Calculated properties

compound & space group & case & theory & E$_{vac}$ − E$_{CBM}$ [eV] \\
\hline
Mg$_{3}$Hf$_{2}$ZrN$_{6}$ (magnesium hafnium zirconium nitride) & C2/m & (10$\bar{1}$) surface plane, outermost layer Mg$_{3}$Hf$_{2}$ZrN$_{6}$, subsurface Mg$_{3}$Hf$_{2}$ZrN$_{6}$, from the bulk band edges & r²SCAN & 2.80 \\